1. Ta₂Ni₃P in P6₃/mmc, No. 194: r²SCAN net magnetic moment μ 0.45 Bohr magnetons per atom
2. SrSnI4 in C2/m: r2SCAN+rVV10 net magnetic moment μ 0.00 Bohr magnetons per atom